Calculated properties

With LAK, we obtain for Mn₃FeGe₄ (R3, #146) (external pressure of 4 GPa) a density of electronic states g(E) within roughly 0.2 eV on either side of the Fermi level of 0.429 states/eV per atom, a spin polarization around the Fermi energy of -6.36 % and a largest atomic spin magnetic moment of 2.793 μ_B.
Calculations on NaGa4 (I4/mmm) with AM05 yield a lowest Γ-point phonon frequency excluding acoustic modes (imaginary reported as negative) of 48.80 cm-1.
Calculations on GeHf5N8 (I-4) with DFT-LDA (remark: without LO-TO splitting) yield a top zone-centre optical mode of 794 cm-1.
Calculations on Ge8SSe7 (Pm) with rev-vdW-DF2 yield a V/N of 23 Å³/atom.